Simulation summary

Calculations on an O atom (bonded to 3 Ga and 1 Zn; to 3 Ga without the defect; 3.78 Å from the defect) at interstitial H (charge -1; as a hydroxyl; nearest metals Ga at 2.4 Å, Ga at 2.6 Å, Ga at 2.7 Å, Zn at 3.0 Å and Ga at 3.2 Å) in amorphous ternary oxide containing gallium and zinc in a mole ratio of 5 to 1 with HSE06 on r²SCAN geometries (remark: such values missed their lab check; a learned potential made the glass; metals trap two of the electrons) yield a C_Q(¹⁷O) of 4.81 MHz.
Calculations on Cu interstitial at the As core of the perfect 60° dislocation in Al1 As1 [F-43m, cubic] (Burgers vector 1/2⟨110⟩, line along ⟨110⟩, glide plane (111), core structure: glide set, with a 5/7 ring and a single period, one defect per 16.1 Å of line) with r2SCAN (remark: this method missed its lab check in Si; includes the potential of a charged line, which depends on the cell) yield a defect–dislocation binding energy for q = +1, positive for attraction of 1.26 eV and a defect–dislocation binding energy for q = -1, positive for attraction of 2.20 eV.
With r²SCAN molecular dynamics, we obtain for a recoiling O atom in InGaZnO4 (layered, Ga/Zn-ordered structure, axes b < a < c, bonded to 3 In and 1 Zn, 182-atom cell at 0 K, kicked about 3° off [-100], 30° from pointing at a bonded neighbour, on a line that passes 1.1 Å from the In atom 1.9 Å ahead, one trajectory after a recoil of 17.2 eV) (remark: may be off, as a trajectory didn't conserve energy well) a kinetic energy of the primary knock-on atom at 28.41 fs of 1.80 eV, a kinetic energy of the primary knock-on atom at 42.45 fs of 0.25 eV and a kinetic energy of the primary knock-on atom at 62.72 fs of 0.29 eV.
Calculations on a C atom (bonded to 3 H and C; one of 4 alike) of intact adsorbed Si(OEt)4 on bare monoclinic HfO2(001) (coverage 0.95 per nm²) with r²SCAN ΔSCF on r²SCAN+rVV10 geometries (remark: not checked against measurements; the surface is metastable, as it has a lower form; partly dissociated, with a bond stretched by over 18%; at best metastable, as a reacted form is lower) yield a C 1s CLS referenced to C bonded to 3 H and C in the free Si(OEt)4 molecule of 0.00 eV, an initial-state part of the C 1s shift (relative to C bonded to 3 H and C in gaseous Si(OEt)4) of 0.89 eV and a final-state (screening) part of the C 1s shift (relative to C bonded to 3 H and C in gaseous Si(OEt)4) of -0.89 eV.
Calculations on the reaction In* + 3 F* + Htfac(g) → In vacancy + InF2(tfac)(g) + HF(g) (tfac = trifluoroacetylacetonate) at a top In atom (originally bonded to 6 F) on (01-12) InF3 (in-plane supercell area: 1.17 nm2) with rev-vdW-DF2//r²SCAN+rVV10 (remark: r2SCAN+rVV10 missed its lab check on which materials etch) yield an overall reaction energy per atom removed of 3.62 eV.
With PBEsol, we obtain for the band of the symmetric C-H stretch of CH3 bonded to Si (3 modes per cell) at the reacting site after the step O-H* + SiMe3(NMe2) → O-SiMe3* + HNMe2 on AlN(10-10) with 1 ML OH atop surface Al and 1 ML H atop surface N (one per site) (slab model with a cell area of 0.9 nm²) (remark: the product may have lower forms) an avg. bond length (stretching bonds) of 1.104 Å.
With ωB97M-V/SMD//B3LYP-D4 with no outer waters, we obtain for the aqueous conversion of [Ce(C6H4O2)2(C6H5O2)(OH)]³⁻ (roughly octahedral, doublet, ligand bound by 5 phenolic O, protonated at phenolic O) to [Ce(C6H4O2)3]³⁻ (octahedral, doublet, ligand bound by 6 phenolic O) (balanced by liquid water; ligand, in any protonation state: catecholate) (remark: not checked against measurements) a ΔG° at 25 °C of -4.8 kJ/mol.
With r²SCAN with semicore states, we obtain for an O atom (bonded to 3 In at 2.11 to 2.19 Å) (the higher in coupling of 2 such) in am-In2O3 (defect-free quenched configuration #7) (remark: such values missed their lab check; a learned potential made the glass) a C_Q(¹⁷O) of 4.68 MHz.
With optB88-vdW//rev-vdW-DF2, we obtain for CH3CH2I* → C2H5* + I* on Ru(0001) with 1.9 chd per nm² (1.59 nm² cell, chd: 1,3-cyclohexadiene) (remark: not checked against measurements) an energy change of the surface reaction, each species adsorbed on its own of -1.42 eV.
With r²SCAN on r²SCAN+rVV10 geometries, we obtain for the reaction La-O + CH3OH → La-OCH3 + H-O of one molecule with one La-O bond in LaAlO3 in non-crystalline form (at one typical 2.68 Å bond of the attacked LaO6 unit, leaving-group O attached to 1 Al and 3 La, its other bonds at 92°, 100° and 141° to this one) (remark: barely checked against measurements; a learned potential made the glass; other bonds change too; probably about 0.2 eV too low, to judge by coupled cluster on molecules; the search is unsure in glasses with a metal; the attacked bond doesn't fully break) a ΔE‡ (relative to the separated gas molecule and glass) of 3.23 eV and an E_act with respect to the molecule's most favorable state next to the bond of 0.93 eV.
Calculations on tantalum interstitial in amorphous W39Si23N38 (optimized from starting points in the largest free-volume pockets, avg. over sites) with RPBE on r²SCAN geometries (remark: the same calculation in r2SCAN missed its lab check; a learned potential made the glass; the glass settled further at some sites; other atoms move most in some hops; single hops understate the barrier to diffusion) yield a migration barrier of the lowest-energy single hop, relative to its starting site of 1.67 eV and a solution energy at the saddle point of the lowest-barrier hop, relative to bulk Ta of 1.34 eV.
With r2SCAN, we obtain for V on W's site in amorphous W39Si23N38 (mean over sites) (remark: not checked against measurements; a learned potential made the glass; sites were chosen for an easy hop of the host's atom) a vacancy binding energy, E_b, with a neighbouring W vacancy (positive if attractive) of -0.22 eV, an activation barrier for a jump into an adjacent vacant W site of 0.99 eV and a ΔE_a vs W self-diffusion, vacancy hop (barrier difference − binding) of -0.26 eV.
Calculations on In-doped Zn2SnO4 (P4122), 12.5% In_Zn, 3.1×10²¹ cm⁻³ (neutral dopant in a periodic supercell, site coordinated by 4 O, undoped r2SCAN lattice parameters, site symmetry 2, without SOC) with TASK on r²SCAN geometries (remark: not checked against measurements) yield a calculated energy gap of the pure host crystal of 2.893 eV.
Calculations on the reactant complex of the gas-phase ligand exchange Rh(hfac)(CO)2 + BH3 → RhH(CO)2 + BH2OC(CF3)(CHC(CF3)(O)) (singlet; hfac: hexafluoroacetylacetonate) with ωB97X-D3(BJ) yield a B–O distance (bond formed in the reaction) of 3.27 Å and a B-O MBO (bond formed on reaction) of 0.00.
Calculations on the breaking of the Si-O bond in a cluster model of SiO2, Si(OSiH3)(OH)2-OSiH3, on reaction with OH⁻ in the aqueous phase (no further explicit solvent waters, etchant at 1 M, associative pathway) with PBE0-D3(BJ)/SMD//B3LYP-D4 (remark: this method missed its lab check; with so few waters the barrier may be far off) yield an overall free-energy barrier ΔG‡ (25 °C, largest climb from the reactants or any earlier minimum) of 62.7 kJ/mol and a per-bond log10 TST rate (rate in s⁻¹) for 1 M etchant at T = 25 °C of 1.8.
With r2SCAN, we obtain for a CuInP2S6-type monolayer of CuSbP2Se6 (relaxed from a polar start, dipole pointing up) (remark: not checked against measurements) a vacuum-aligned VBM (upper-side vacuum) of -5.479 eV and a vacuum-aligned CBM (top-side vacuum reference) of -3.969 eV.
Calculations on an Al atom (bonded to 1 F at 1.78 Å and 4 O at 1.79 to 2.04 Å; bonded to the added F; 2.8 Å into the amorphous Al2O3 from the interface) at a regular As-As bond with added F (charge -1; 0.2 Å into the In0.5Ga0.5As from the interface) in a stack of Al2O3 on As-terminated In0.5Ga0.5As(001) with HSE06 ΔSCF (remark: atoms' shifts narrowly missed their lab check; one small model of the interface; the alloy is an ordered stand-in; the passivant doesn't stay bonded at the defect; the frozen core made Al's shifts 12% off in test molecules) yield an Al 2p core-level shift with respect to the mean binding energy in the interior of a-Al2O3 without the defect of -0.06 eV.
With LAK with a full core hole on r²SCAN geometries, we obtain for an O atom (neighbours Zn at 1.95 Å (which has 5 O), Zn at 1.97 Å (4 O), Zn at 2.09 Å (4 O), In at 2.12 Å (5 O)) in non-crystalline In–Ga–Zn oxide with [In]:[Ga]:[Zn] = 1:4:1 (defect-free quenched configuration #4, spectral broadening 1 eV, measured ZnO peak used as the energy calibration standard) (remark: such values missed their lab check; a learned potential made the glass) an O K-edge XANES onset energy at σ = 0.25 Mb of 531.82 eV, a normalized first moment of the O K-edge XAS spectrum over 528–548 eV of 538.74 eV, a 1st peak energy in O K-XANES (of 4 peaks) of 533.7 eV, an absorption peak position E_peak at the O K edge (peak 2 of 4) of 537.7 eV, an energy of the 3rd of 4 absorption maxima at the oxygen K edge of 540.8 eV and an O K-edge XAS peak position (4th of 4 peaks) of 542.8 eV.
With HSE06, we obtain for Pca2_1 Hf0.5Zr0.5O2:(Gd,Si) with 6.25% Gd and 3.12% Si on the cation sublattice and 1.56% charge-compensating V_O on the O sublattice (unstressed, one Zr15Hf14Gd2SiO63 special quasi-random structure, single-domain, long axis labelled 1, positive 3 along the polarization relative to the fluorite parent phase) (remark: not checked against measurements) an elastic modulus C11 of 314 GPa, an elastic modulus C22 of 372 GPa, an elastic modulus C33 of 382 GPa, an elastic modulus C23 of 123 GPa, an elastic modulus C13 of 102 GPa and an elastic modulus C12 of 119 GPa.
With optB86b-vdW, we obtain for a bilayer of GaSe-type GaInS2 (S-In-Ga-S from the bottom) on HfSe2 in AbC BaaB stacking (sites labeled bottom to top, uppercase for anions and lowercase for cations, strained to the same lattice parameter) (remark: not checked against measurements) a potential step (top vacuum minus bottom vacuum) of 262.3 mV, a frequency of the shearing vibration between rigid layers of 11.7 cm⁻¹ and a wavenumber of the rigid-layer breathing mode of 27.2 cm⁻¹.
With r2SCAN, we obtain for (100) cleavage through a layer of substitutional Re on Mo sites in Mo [Im-3m, cubic] (Re at the cleaved surface after relaxation, Re areal density 2.52 nm⁻², i.e. 1 per 4 in-plane primitive cells, uncharged cell, interlayer spacing 1.58 Å at the cut) (remark: r2SCAN probably overstates the clean faces' magnetism) a WF (of the face with Re) of 4.15 eV.
Calculations on Mo on the Sc site at the Σ5 (310)[001] symmetric tilt grain boundary of L1_2 Al3Sc (areal solute density 0.95 atoms/nm²) with r2SCAN (remark: not checked against measurements) yield a segregation energy from the same sort of site in bulk Al3Sc (negative if bound) at the most stable site of -0.73 eV.
With HSE06, we obtain for oxygen vacancy with 2 incorporated hydrogen atoms near the interface of amorphous ZrO2 on amorphous SiO2 (in the amorphous ZrO2, 0.3 Å away from interface 1) (remark: one site in one model; the passivant doesn't stay bonded at the defect; a nearby site is lower; a lower state of another sort isn't counted; an unsure charge correction; this method missed its lab check) an ε(+4/+2) − E_VBM, a-ZrO2 of 2.69 eV.
Calculations on •Si≡(Ge,O,Si) dangling bond near the interface of the HfO2/SiO2/Si0.75Ge0.25(001) stack with the Si0.75Ge0.25 strained to Si (0.6 Å into the Si0.75Ge0.25 from interface 1, the upper (001) face of Si0.75Ge0.25 against SiO2, total charge 0, reaction: Si• + H2O → Si-OH + H) with LC-ωPBE (remark: one path at one site in one model; the released atom ends up bonded, not free; an end point may not be fully relaxed; the path dips below its start; not checked against measurements) yield a forward barrier height of 0.66 eV.